Simulation summary

Task: estimate the PET-OMat-S (machine-learned potential) result for La2Cu2AlGa5 (space group Amm2) (+1.2% uniaxial strain along [001]).
Answer: energy relative to the unstrained cell 0.554 meV/atom and uniaxial stress, positive in tension 0.780 GPa

Task: estimate the EAM (force field) result for tetragonal Pt₄NiCu₅ (space group #123) (remark: doubtful: it relaxed to a cell whose proportions differ from the given one's by over 8%).
Answer: lowest optical phonon at the zone centre (negative if imaginary) 39.16 cm⁻¹

Q: What does DFT (PBEsol) give for monoclinic FeIr₂ (space group #12) (spins up-up-down)?
A: The magnetic moment is 0.21 μB/atom.

Q: What does r2SCAN meta-GGA give for orthorhombic Nb₂Pd (space group #69)?
A: The formation energy is -0.25 eV/atom.